Computed values

DFT-r2SCAN gives YBiO3 (space group R-3) a lowest optical phonon at the zone centre (negative if imaginary) of 107.3 cm⁻¹, a mean lattice thermal conductivity at 300 K of 3.237 W/(m K), a lattice thermal conductivity across the c axis at 300 K of 3.324 W/(m K), a lattice thermal conductivity along the c axis at 300 K of 3.062 W/(m K) and a mean lattice thermal conductivity at 300 K with a single isotope of each element of 3.237 W/(m K).

PET-OMAD-S+D3(BJ) (machine-learned potential) predicts that ordered WS0.75Se1.25 (space group P3m1, #156) (+2.4% isotropic strain within the (0001) plane) has a lowest optical phonon at the zone centre (negative if imaginary) of 20.50 cm⁻¹.

EAM (force field) predicts that Ti2Al (space group P63/mmc) has a lowest optical phonon at the zone centre (negative if imaginary) of -67.05 cm⁻¹.

DFT-PBEsol predicts that Mg3Cd3SeTe5 (space group P3m1) has a lowest optical phonon at the zone centre (negative if imaginary) of 18.27 cm⁻¹.

PET-OMat-S (machine-learned potential) gives Al4NiPtRh2 (space group R-3m, #166) a lowest optical phonon at the zone centre (negative if imaginary) of 92.94 cm⁻¹.

DFT (LDA) gives BeSrSbH (space group P3m1, #156) (-1.5% strain applied along the [0001] axis) a lowest optical phonon at the zone centre (negative if imaginary) of 134.4 cm⁻¹.

HSEsol gives Pd2YAl (space group P4/mmm, #123) a lowest optical phonon at the zone centre (negative if imaginary) of 91.18 cm⁻¹.

optPBE-vdW gives antiperovskite SnCa3O (space group Pm-3m, #221) (+2.25% (110) biaxial strain, out-of-plane dimension fixed) a lowest optical phonon at the zone centre (negative if imaginary) of 96.15 cm⁻¹.

DFT-HSE06 predicts that hcp elemental iron (space group P63/mmc, #194) (+1.5% isotropic strain within the (11-20) plane) has a lowest optical phonon at the zone centre (negative if imaginary) of 253.3 cm⁻¹.

DFT-PBEsol gives ordered AuBS0.5TeSe0.5 (space group C2, #5) a lowest optical phonon at the zone centre (negative if imaginary) of -29.65 cm⁻¹.

DFT-PBEsol predicts that dipotassium cyanamide (space group C2/m, #12) has a lowest optical phonon at the zone centre (negative if imaginary) of 87.42 cm⁻¹, a mean electronic relative permittivity of 2.780 and a long-wavelength refractive index (mean over directions) of 1.667.

DFT-PBEsol predicts that CrB2 (space group R-3m) has a lowest optical phonon at the zone centre (negative if imaginary) of 278.9 cm⁻¹.